{"compound": "one Nb atom on free-standing monolayer h-BN with a 21.8° tilt boundary of pentagons and heptagons, with N-N bonds", "method": "rev-vdW-DF2 on r2SCAN+rVV10 geometries", "remark": "not checked against measurements; the highest hop lies on one face, not in the crossing", "penetration barrier through the sheet from the most stable site [eV]": 3.74}
{"compound": "RhH(CO)4(ads) on H-precovered Rh(111) with an H areal density of 9.9 × 10^14 cm⁻²", "system": "1.01 nm² cell", "method": "rev-vdW-DF2", "remark": "an adsorbed state may be short-lived; it may split as it lands", "net charge of the adsorbed species by Bader analysis [e]": -0.37, "adsorbate-induced work function change [eV]": 0.47, "harmonic ν_max of the adsorbate [cm-1]": 2050}
{"compound": "β-Si3N4(0001) functionalized with NH2 at 6.0/nm² and NH at 6.0/nm²", "system": "band of the Si-N stretch of NH2 bonded to Si (mixed with the motion of the slab's own bonds; 4 modes per cell) at the reacting site before the step N-H* + HfCl4 → N-HfCl3* + HCl, 1.5 nm² cell", "method": "r2SCAN+rVV10", "remark": "not checked against measurements", "infrared band strength per cell for out-of-plane polarisation [km/mol]": 88}
{"compound": "hydroxylated wurtzite ZnO(0001) slab carrying 5.6 bridging OH groups per square nanometer", "system": "band of the bend of OH bonded to three Zn (the lower in wavenumber of 2 such; one mode per cell) at the reacting site before the step O-H* + HfCl4 → O-HfCl3* + HCl, 1.1 nm² cell", "method": "rev-vdW-DF2", "remark": "not checked against measurements; the slab has an unscreened polarization field; less sure, as it couples to atoms that were held", "infrared band strength per cell for out-of-plane polarisation [km/mol]": 0.0}
{"compound": "In-Zn-O in the amorphous phase (In:Zn at. ratio 2:1)", "system": "O atom (neighbours Zn at 2.02 Å (which has 4 O), In at 2.10 Å (5 O), In at 2.14 Å (4 O), In at 2.19 Å (6 O)), defect-free, quenched sample 6, 1 eV broadening, energy scale calibrated to ZnO's measured peak", "method": "r2SCAN with a full core hole", "remark": "not checked against measurements; a learned potential made the glass", "X-ray absorption cross-section σ at O K-edge peak 1 of 3 [Mb]": 1.02, "σ_peak (O K-edge, 2nd of 3 peaks) [Mb]": 0.92, "O K-edge XANES intensity at the top of peak 3 of 3 (as a cross section) [Mb]": 0.92}
{"compound": "amorphous In-Ga-Zn-O (In:Ga:Zn = 1:2:1)", "system": "O atom (neighbours Ga at 1.86 Å (which has 5 O), Ga at 1.90 Å (4 O), Zn at 2.03 Å (5 O); 2.73 Å from the defect) at interstitial H (charge -1; as H on metal; nearest metals Ga at 1.6 Å, Ga at 1.8 Å, Ga at 2.8 Å, In at 3.0 Å and Ga at 3.2 Å)", "method": "LAK ΔSCF on r2SCAN geometries", "remark": "not checked against measurements; a learned potential made the glass; usually not the lowest form at this charge; without the cell's charged background, about 0.2 eV higher per unit of positive charge", "O 1s BE shift vs. mean O BE of the defect-free film [eV]": -0.56}
{"compound": "Co(0001): AlH2(acac)* -> AlH2* + acac*", "system": "acac: acetylacetonate", "method": "RPBE//rev-vdW-DF2", "remark": "the path may rise further; only an estimate, as no saddle converged; a reactant or product has no intact minimum", "transition-state level on the energy profile, with the gas-phase reactant as zero [eV]": 1.19}
{"compound": "wurtzite AlN", "space_group": "P63mc", "system": "Mg on Al's site next to interstitial H, net spin 1 μB at charge +1 and 0 μB at charge 0", "method": "HISS + one-dimensional multiphonon theory with HSE06 coupling", "remark": "near or past the s-wave limit, so it only shows fast capture; such values missed their lab check badly, and real capture can be far faster", "direct non-radiative multiphonon capture cross-section for holes at 300 K, defect initially in charge state 0 [cm²]": 4.6e-14}
{"compound": "diamond cubic Si", "system": "Cr interstitial next to Zn at a substitutional site, net spin 3 μB at charge +1 and 4 μB at charge 0", "method": "HISS", "mass-weighted atomic displacement between the relaxed +1 and 0 charge states [amu^½ Å]": 1.42, "max. atomic displacement, +1/0 [angstrom]": 0.09}
{"compound": "In_Hf near the a-HfO2/a-InGa3Zn2O8 interface", "system": "5.7 Å into the amorphous HfO2 from interface 2, at a site bonded to 7 O", "method": "DFT-HSE06", "remark": "one site in one model; a metastable level; involves a charge at which the stack's own anions bond to each other; not converged with the cell's size; this method missed its lab check; includes rebonding", "ΔQ between the relaxed geometries of charge states +1 and 0 [amu^½ Å]": 11.3}
{"compound": "amorphous Ga-Zn oxide (Ga:Zn = 2:1)", "system": "O atom (bonded to 2 Ga and 1 Zn; 3.66 Å from the defect) at an O vacancy (charge 0; the missing O was bonded to 2 Ga and 1 Zn; nearest metals Zn at 1.3 Å, Ga at 1.6 Å, Ga at 2.8 Å, Ga at 3.2 Å and Ga at 3.5 Å)", "method": "DFT-r2SCAN", "remark": "such values missed their lab check; a learned potential made the glass; includes a lasting rearrangement of the glass", "¹⁷O NMR quadrupolar coupling parameter C_Q [MHz]": 5.47, "EFG asymmetry parameter η": 0.53}
{"compound": "Ga-Zn-O in the amorphous phase (Ga:Zn at. ratio 5:1)", "system": "H atom (of a hydroxyl; nearest O at 1.008 and 1.67 Å; its O has Ga at 1.93 Å (which has 4 O), Zn at 2.18 Å (3 O), Ga at 2.23 Å (5 O)) at interstitial H (charge -1; as a hydroxyl; nearest metals Ga at 2.4 Å, Ga at 2.6 Å, Zn at 2.6 Å, Ga at 2.7 Å and Zn at 2.9 Å)", "method": "HSE06 on r2SCAN geometries", "remark": "such values missed their lab check, which had only other elements; a learned potential made the glass; metals trap two of the electrons; includes a lasting rearrangement of the glass", "C_Q(²H) [MHz]": 0.177, "EFG asymmetry parameter η": 0.04}